DFT results

Calculations on a freestanding sheet of In₄TeSeS₂ (uniaxial ΔL/L_0 = -1% along the in-plane direction orthogonal to a shortest lattice vector) with r2SCAN yield a hole mass (harmonic mean over directions) of 0.291 m_e, an energy relative to the unstrained cell of 0.577 meV/atom and a uniaxial stress, positive in tension of -0.507 N/m.
With r2SCAN, we obtain for CuAlC2O6 [R-3] (remark: doubtful) a hole mass (harmonic mean over directions) of 6.806 m_e.
With PBE, we obtain for Sr2HfTiO6 [I4/m] (remark: doubtful) a hole mass (harmonic mean over directions) of 1.913 m_e.
Calculations on cubic SrTiO3 [Pm-3m] (at 7.5 GPa) with WC (remark: doubtful) yield a hole mass (harmonic mean over directions) of 1.149 m_e.
With r2SCAN, we obtain for CdRh₂O₄ [Fd3̄m, No. 227] (same cell size and shape as ZnRh₂O₄) a hole mass (harmonic mean over directions) of 2.291 m_e.
With PBEsol, we obtain for PbGeTi₂O₆ [P4/mmm, No. 123] a hole mass (harmonic mean over directions) of 0.414 m_e, a shear modulus (Hill average) of 88.54 GPa, a Young's modulus (Hill average) of 230.4 GPa, an elastic constant C11 of 321.6 GPa and an elastic constant C12 of 134.5 GPa.
Calculations on PbZnS₂ [R3m, No. 160] with LDA yield a hole mass (harmonic mean over directions) of 0.559 m_e.
With PBEsol, we obtain for Mg₃Hg₃S₄Se₂ [Cm, No. 8] a hole mass (harmonic mean over directions) of 0.476 m_e.
With PBEsol, we obtain for a freestanding sheet of BiSbTe₃ a hole mass (harmonic mean over directions) of 0.685 m_e.
Calculations on B1 LiCl (P = 4.5 GPa) with r2SCAN yield a hole mass (harmonic mean over directions) of 1.210 m_e.
With mBJ, we obtain for alumotantite (AlTaO₄) (remark: doubtful) a hole mass (harmonic mean over directions) of 1.814 m_e.
With PBEsol, we obtain for CdMg2ZnS3Se [Cm] (+1.2% biaxial strain in the (001) plane) a hole mass (harmonic mean over directions) of 0.469 m_e, an energy relative to the unstrained cell of 1.032 meV/atom and a mean in-plane stress, positive in tension of 0.647 GPa.
With PBE, we obtain for HfGeSiN₄ [Pm, No. 6] a hole mass (harmonic mean over directions) of 1.514 m_e.
With GLLB-SC, we obtain for a freestanding sheet of BiSbSeTe₂ (remark: doubtful) a hole mass (harmonic mean over directions) of 0.294 m_e.
With LDA, we obtain for SnGe3Se4 [Pm] (-1.5% biaxial strain in the (001) plane) (remark: doubtful: the gap is so narrow that the bands may be inverted) a hole mass (harmonic mean over directions) of 0.332 m_e.
With PW91, we obtain for ScGaAs₂ [P3m1, No. 156] a hole mass (harmonic mean over directions) of 0.175 m_e.